Formula & Case & Functional & Mean bond length from Si to the ligand's phenolic O [Å] & Average Si–OH bond length [Å] & Number of hydrogen bonds donated to outer-sphere water molecules & Number of hydrogen bonds accepted from outer-sphere water molecules \\
\hline
[Si(C$_6$H$_5$O$_3$)(OH)$_3$](aq) & tetrahedral, singlet, ligand bound by 1 phenolic O; ligand, in any protonation state: maltolate & B3LYP-D4/C-PCM with 12 explicit outer waters & 1.656 & 1.629 & 3 & 5 \\
Si(C$_6$H$_4$O$_2$)$_2$(OH)⁻ (aq) & trigonal bipyramidal, singlet, ligand bound by 4 phenolic O; ligand, in any protonation state: catecholate & B3LYP-D4/C-PCM with 12 explicit outer waters & 1.749 & 1.666 & 1 & 5 \\